Computed values

| Compound | Space group | Functional | Effective isotropic shear modulus μ [GPa] | Isotropic Young's modulus [GPa] | ν_iso | Stiffness matrix element C11 [GPa] | Stiffness matrix element C12 [GPa] | Stiffness matrix element C13 [GPa] | lab value |
|---|---|---|---|---|---|---|---|---|---|
| α-beryllium dihydride | Ibam | r²SCAN | 25.7 | 58.1 | 0.130 | 48.1 | 2.1 | 2.5 | - |
| L12 Zr3Al | - | LAK | 51.4 | 130 | 0.265 | 133 | 71.3 | 71.3 | Young's modulus = 135 GPa (L1_2) |